Compound, Case, Functional, Remark, Result
reaction CH3NC* + O* → CH2NC* + OH* on the Mo(110) surface, -, RPBE//rev-vdW-DF2, not checked against measurements, reaction energy (each species adsorbed separately) 1.29 eV
β-Si3N4(0001) slab carrying 6.0 OH and 6.0 NH surface groups per nm², "reaction OH* + aniline → NHPh* + H2O, 1.50 nm² cell", rev-vdW-DF2//r2SCAN+rVV10, not checked against measurements; the slab has a lower form, "reaction energy (from the separated reactants to the adsorbed products) 0.41 eV; reaction energy (from the separated reactants to the separated products) 0.87 eV; reaction energy (from the separated reactants to the separated products, with the surface annealed) 0.44 eV; desorption energy of the gaseous product 0.45 eV"
reaction CH3C(CH)CHC(CH3)CH2O* + O* → CH3C(C)CHC(CH3)CH2O* + OH* on the Ru(0001) surface, -, RPBE//rev-vdW-DF2, not checked against measurements, reaction energy (each species adsorbed separately) 0.29 eV
"methylated amorphous SiO2 (a model of SiOCH), with 2.8 Si-CH3 and 1.4 OH per nm²", "reaction PhSH → SPh* + H* (by S-H scission, opening one of the surface's Si-O bonds; PhSH = benzenethiol), 1.45 nm² cell", rev-vdW-DF2//r2SCAN+rVV10, not checked against measurements; one patch of a glass that a learned potential made; the slab may have a lower form, reaction energy (from the separated reactants to the adsorbed products) -1.11 eV
W(110) with a half-monolayer (2×1) array of O adatoms in 3-fold hollow positions, "reaction MoO2Cl2 → MoO2Cl* + Cl* (dissociative adsorption), 1.13 nm² cell", rev-vdW-DF2//r2SCAN+rVV10, not checked against measurements; its electronic state is in doubt, "reaction energy (from the separated reactants to the product, at the best site found) -2.31 eV"
Si(100) (2×1) reconstructed surface with every dimer atom capped by one H, "reaction Si-H* + Ru(tmm)(CO)3 → Si-Ru(CO)3(tmm·H)* (Ru(tmm)(CO)3 = tricarbonyl(trimethylenemethane)ruthenium), 1.18 nm² cell", r2SCAN+rVV10, not checked against measurements, reaction energy (from the separated reactants to the adsorbed products) -0.75 eV
splitting of surface-bound MoOI4 into surface-bound MoI4 and one oxygen adatom on the molybdenum/silicon-terminated (110) face of tetragonal MoSi2, -, optB88-vdW//rev-vdW-DF2, this method puts whole depositions too far uphill, reaction energy (each species adsorbed separately) -0.53 eV
NH3(ads) → NH2(ads) + H(ads) on MeCp-covered Ir(111) (1.2 MeCp/nm²), 1.61 nm² cell, optB88-vdW//rev-vdW-DF2, not checked against measurements, reaction energy (each species adsorbed separately) 0.35 eV
reaction Cu(P(CH3)3)(acac)* + O* → Cu(CH3C(O)CHC(CH2)O)(P(CH3)3)* + OH* on Cu(111), acac: acetylacetonate, r2SCAN+rVV10//rev-vdW-DF2, this method puts whole depositions too far uphill, reaction energy (each species adsorbed separately) -0.44 eV
"loss of one H atom from adsorbed CH3OH to the Al/Rh-terminated RhAl(110) surface, leaving CH3O* and H*", -, rev-vdW-DF2, not checked against measurements, reaction energy (each species adsorbed separately) -0.70 eV
the reaction Co(CO)3(NO)* → Co(CO)2(NO)* + CO* on Si-terminated CoSi2(111) precovered with 16.1 Si per nm², 1.12 nm² cell, optB88-vdW//rev-vdW-DF2, this method puts whole depositions too far uphill, reaction energy (each species adsorbed separately) 0.62 eV
reaction Cu(acac)2* → Cu(acac)* + acac* on Al-terminated θ-CuAl2(001) precovered with 10.9 O per nm², "1.83 nm² cell, acac: acetylacetonate", rev-vdW-DF2, "this method puts whole depositions too far uphill; the surface itself rearranges; the layer rearranges into a lower form than its reference; an adsorbed state may be short-lived; it may split as it lands; a bond is so stretched that an adsorbate may be little more than its pieces; the layer rearranges into a higher form than its reference, and a lower one may exist; the layer has a lower arrangement that the search missed", reaction energy (each species adsorbed separately) -1.96 eV
"Ge-terminated Si(001)-(2×1), clean apart from the reaction site, with Ge as the top atomic layer", "reaction Ge2H5* → GeH2* + GeH3* (decomposition of an adsorbed fragment; the group's GeH3 moves to a surface Ge atom that is three or more bonds from its site, and its Ge atom bonds to a surface Ge atom that is bonded to its site) at the two atoms of one dimer (Ge-Ge2H5 and Ge-H), 2.36 nm² cell", HSE06-D3(BJ)//r2SCAN+rVV10, not checked against measurements, "reaction energy (to the product, at the best site found) -0.47 eV"
Si30C10O55H30 supercell representing OSG (SiCOH) with 1 terminal methyl per 3 Si, "reaction Si-O + H2O → Si-OH + H-O of one molecule with one Si-O bond, at one 1.63 Å bond picked for a low product, with the attacked Si bonded to 3 O and 1 C, and the leaving O to 2 Si at an angle of 151° to the bond", rev-vdW-DF2 on r2SCAN+rVV10 geometries, the same calculation in r2SCAN+rVV10 missed its lab check on reaction energies; the glass is a bond-switching model, "reaction energy (from the free gas and the empty glass, negative if favourable) -0.74 eV"
the reaction Rh(PF3)* → Rh* + PF3* on Rh(111), -, optB88-vdW//rev-vdW-DF2, this method puts whole depositions too far uphill, reaction energy (each species adsorbed separately) -0.06 eV
reaction O2* → 2 O* on Ru/Si-terminated CsCl-type RuSi(110) precovered with 13.4 O per nm², 0.97 nm² cell, rev-vdW-DF2, "not checked against measurements; the surface itself rearranges; the layer rearranges into a higher form than its reference, and a lower one may exist; an adsorbed state may be short-lived; it may split as it lands; the layer rearranges into a lower form than its reference; the layer has a lower arrangement that the search missed; may include a further rebuilding of the surface", reaction energy (each species adsorbed separately) -3.61 eV